{"formula": "trigonal InGaSe2", "sg": "P-3m1", "xc": "PET-OMat-S+D3(BJ) (machine-learned potential)", "shear modulus (VRH average) [GPa]": 15.61, "VRH-averaged elastic modulus E [GPa]": 39.83, "second-order elastic constant C11 [GPa]": 71.98, "second-order elastic constant C12 [GPa]": 24.21, "second-order elastic constant C13 [GPa]": 11.73, "second-order elastic constant C33 [GPa]": 41.26}
{"formula": "rhombohedral LaAlO3", "sg": "R-3c", "xc": "DFT-PBEsol", "lattice parameter a [Å]": 5.353, "c [Å]": 13.05, "theoretical density [g/cc]": 6.580, "mean NN distance [Å]": 2.016, "minimum distance from Al to its nearest neighbors [Å]": 1.899, "distance from aluminum to the furthest atom in its first coordination sphere [Å]": 1.899, "expt.": "a = 3.793 Å (perovskite, pseudocubic lattice parameter), density = 6.51 g/cm³ (rhombohedral perovskite)"}
{"formula": "In2AlP2As", "sg": "Cm", "xc": "DFT-PBEsol", "conduction-band effective mass [m_e]": 0.08}
{"formula": "rhombohedral Sc2InGa2N5", "sg": "R-3m", "case": "+0.75% equibiaxial strain in (0001)", "xc": "DFT-PBE", "lattice strain perpendicular to the (0001) planes [%]": -0.320}
{"formula": "orthorhombic B6N5As", "sg": "Amm2", "xc": "PBE+D3(BJ)", "cell volume per atom [Å3/atom]": 10}
{"formula": "tetragonal Fe2CoNi", "sg": "P4/mmm", "case": "uniaxial strain ε = +0.5% along [001]", "xc": "DFT (LDA)", "avg. transverse strain εT [%]": -0.214}
{"formula": "delta-NbNi3", "case": "-2% equibiaxial strain in (001)", "xc": "DFT-PBEsol", "theoretical electronic band gap [eV]": 0.0}
{"formula": "PbSb2O6", "sg": "P-31m", "case": "at 1.5 GPa", "xc": "DFT-PBE", "total (electronic + ionic) dielectric constant": 16}
{"formula": "GeSiO4", "sg": "P21", "xc": "DFT-PBEsol", "cell volume per atom [Å3/atom]": 16}
{"formula": "tetragonal BaSrTi2O6 (BST50)", "sg": "P4/mmm", "case": "+6.75% [110]/[001] shear strain", "xc": "DFT-PBE", "remark": "doubtful", "reciprocal of the direction-averaged inverse hole effective mass [m_e]": 1.181}
{"formula": "AlP", "sg": "P63/mmc", "xc": "GFN1-xTB (tight binding)", "remark": "doubtful: it relaxed to a cell whose proportions differ from the given one's by over 8%", "cell volume per atom [Å3/atom]": 29}
{"formula": "orthorhombic Ga4P2AsSb", "sg": "Amm2", "xc": "PET-OMat-S (machine-learned potential)", "softest optical mode frequency at q = 0 (negative if unstable) [cm^-1]": 47.29}